LDA predicts that MgLiRbF₄ in P4/mmm (at 4 GPa) (remark: doubtful) has a hole mass (harmonic mean over directions) of 2.286 m_e. Stillinger-Weber (force field) predicts that Cd2ZnS2Se in Imm2 (-3.6% uniaxial strain along [010]) has a volume of 23.7 Å³/atom. AM05 predicts that AlBiO₃ in R3m (-0.75% uniaxial strain along [11-20]) has a mean electron mass of 0.30 m_e. PBE gives LiPt2InF8 in I422 a volume of 12.9 Å³/atom.